DFT results

Formula & Case & Functional & Remark & Result \\
\hline
Si vacancy near the interface of SiO2 on 4H-SiC(11-20) & 4-fold C-coordinated site in 4H-SiC, 3.8 Å away from interface 2 & DFT (r2SCAN) & one site in one model; a metastable level in HSE06; the defect moves or rebonds away from this site; the same calculation in HSE06 missed its lab check & E_t − E_v (+1/-1), 4H-SiC 1.42 eV \\
O vacancy near the Al2O3/4H-SiC(0001) interface & 2.2 Å into amorphous Al2O3 from interface 2 (C face, (000-1), of 4H-SiC), site bonded to 3 Al & TASK & one site in one model; includes a wider rearrangement of the stack; not converged with the cell's size; a lower structure may be missing; the same calculation in HSE06 missed its lab check & E_t − E_v (+2/0), 4H-SiC 1.49 eV \\